DFT-HSE06 run on N on O's site near the interface of monoclinic HfO2(001) on amorphous SiO2, at a depth of 0.5 Å inside the monoclinic HfO2, measured from interface 2, bonded to 2 Hf and 1 Si (remark: one site in one model) finished: total spin magnetisation in charge state 0 = 1 μ_B, shortest bond length of the N atom, to Si, charge state 0 = 1.763 Å, partial charge of the nitrogen atom from intrinsic atomic orbitals, charge state 0 = -0.74 e, peak single-atom spin from Hirshfeld population analysis, on N, in the 0 charge state = 0.74 μ_B
DFT-r2SCAN run on wurtzite ZnO (P63mc), interstitial Pd, in the lowest form on its migration path (remark: a rival form or path lies close; not checked against measurements) finished: defect relaxation volume in charge state +1 at EF = E_VBM = 19.2 Å3, relaxation volume for q = +1, EF at the CBM = 20.8 Å3
DD-r²SCAN run on cubic indium(III) phosphide (F-43m, no. 216), nitrogen substituting for phosphorus next to beryllium substituting for indium, ground-state structure at each charge state q finished: defect relaxation volume in charge state +2 at EF = E_VBM = 15.0 Å3, relaxation volume for q = +2, EF at the CBM = 43.1 Å3, min. slope of formation energy vs. (001) biaxial tensile strain across orientational variants of the defect, q = +2, EF = VBM = -92 meV/%, max. slope of formation energy vs. (001) biaxial tensile strain across orientational variants of the defect, q = +2, EF = VBM = 3 meV/%, rate of change of the formation energy with uniaxial-stress tensile strain along [110], q = +2, Fermi energy at the valence band edge, lowest value over orientations = -59 meV/%, maximum strain derivative of the defect formation energy over orientations, uniaxial tension along [110], charge state +2, Fermi level at the VBM = 23 meV/%
TASK run on N_O defect near the interface between amorphous SiO2 and the amorphous InGaZnO4 beneath it, distance to interface 1 = 0.3 Å, in a-SiO2, nearest neighbors 1 × In, 1 × Si, 1 × Zn (remark: one site in one model; a metastable level in HSE06; includes a wider rearrangement of the stack; not converged with the cell's size; the same calculation in HSE06 missed its lab check) finished: Fermi level above the amorphous InGaZnO4 VBM at which charge states +3 and +2 have equal formation energy = 1.36 eV, Fermi level above the amorphous InGaZnO4 VBM at which charge states +2 and +1 have equal formation energy = 0.71 eV, Fermi level above the amorphous InGaZnO4 VBM at which charge states 0 and -1 have equal formation energy = 1.35 eV
DFT-HSE06 run on rutile germanium oxide, zinc substituting for germanium, N↑ − N↓ equivalent to 2 μB at q = 0 and 1 μB at q = -1, higher-lying local minimum at q = 0 finished: (0/1-) charge transition level above the VBM = 0.34 eV, (0/1-) charge transition level below the CBM = 3.43 eV
DFT-HSE06 run on an O vacancy in amorphous SnO2, mean over 3 sites with 2 Sn around the O site, Fermi level at the conduction band minimum, against ½O2 (remark: a learned potential made the glass; not checked against measurements) finished: E_form, charge state +2 = 1.36 eV
DFT-HSE06 run on rutile titania, fluorine substituting for oxygen next to aluminum substituting for titanium, charge +1, spin 1/2, about C1 symmetry, nucleus: O with 3 Ti at 1.90 to 2.01 Å, 2.79 Å from the atom with the most spin, mean of 2 alike finished: principal component of A(¹⁷O) with the smallest absolute value = -0.83 MHz, principal component of A(¹⁷O) with the second-largest magnitude = -1.08 MHz, largest-magnitude principal value of the ¹⁷O hyperfine tensor = -12.2 MHz, core-polarization contribution to the ¹⁷O isotropic hyperfine coupling constant = 3.01 MHz
RPBE//rev-vdW-DF2 run on loss of the CH3N(CH3)CH2CHN(CH3)CH3 ligand from Ni(CH3N(CH3)CH2CHN(CH3)CH3)* to give Ni* + CH3N(CH3)CH2CHN(CH3)CH3* on the Al termination of NiAl(100) (remark: this method puts whole depositions too far uphill) finished: energy of reaction with all species adsorbed separately = 0.06 eV